DFT results

HgCdSeTe in Pmm2 was studied in PET-OMat-S (machine-learned potential), where its formation energy per atom equals -0.35 eV atom⁻¹.